DFT results

HSE12s gives Al$_{4}$C$_{2}$SSe in I$\bar{4}$ a mean electron effective mass of 0.31 m_e.

DFT (PBEsol) gives NiGaO$_{3}$ in P6$_{3}$/mmc (ε$_{biax}$ = -0.5% in the (11$\bar{2}$0) plane) a strain normal to the (11-20) plane of 0.572 %.

MACE-MPA-0 (machine-learned potential) predicts that TiNbGaAl in Pmmm has a volume of 16.1 Å³/atom.

r2SCAN meta-GGA gives Sc4S4TeSe in C2/m a volume of 24.0 Å³/atom.

HSE06 hybrid DFT gives BaSrB$_{2}$O$_{5}$ in P1 a calculated smallest direct gap of 5.999 eV.

mBJ predicts that BeHg$_{4}$Te$_{5}$ in I$\bar{4}$ has a calculated band gap of 0.62 eV.

DFT-LDA predicts that BN in P$\bar{6}$m2 (uniaxial ε_[0001] = +1.5%, ε$_{⊥}$ = 0) has an energy relative to the unstrained cell of 0.044 meV/atom and a uniaxial stress, positive in tension of 0.417 GPa.

DFT (PBEsol) predicts that LaCeTiAlO6 in R3 has a net magnetic moment of 0.20 μB/atom.

MACE-MPA-0 (machine-learned potential) predicts that Pb3Sn2Se5 in R-3m has a volume of 29.1 Å³/atom.

PET-OMat-S (machine-learned potential) predicts that V$_{3}$IrGeSi$_{3}$ in R3 has a formation energy of -0.44 eV/atom.

HSE06 hybrid DFT gives Hg3S2Se in P31m a calculated smallest direct gap of 0.233 eV.

rev-vdW-DF2 gives YAuGe in P6$_{3}$mc a density of states within about 0.2 eV of the Fermi level of 0.246 states/eV per atom.